First-principles data

At the DFT-HSE06 level, oxygen vacancy near the a-La$_2$O$_3$/a-SiO$_2$ interface (layer: amorphous SiO$_2$, distance from interface 2: 0.1 Å, bonded atoms: 2 La + 1 Si) (remark: one site in one model; a metastable level; not converged with the cell's size; this method missed its lab check) shows a thermodynamic transition level ε(+1/0) relative to the valence band maximum of amorphous La$_2$O$_3$ of 2.62 eV, an E$_{CBM}$(a-La$_2$O$_3$) − ε(+1/0) of 2.10 eV, a thermodynamic transition level ε(+1/0) relative to the valence band maximum of amorphous SiO$_2$ of 4.79 eV and an E$_{CBM}$(a-SiO$_2$) − ε(+1/0) of 2.68 eV. At the DFT-HSE06 level, an O vacancy with added N near the interface of amorphous La2O3 on amorphous HfO2 (0.5 Å into the amorphous HfO2 from interface 1) (remark: one site in one model; a metastable level; this method missed its lab check) shows a thermodynamic transition level ε(0/-1) relative to the valence band maximum of amorphous La$_2$O$_3$ of 1.42 eV.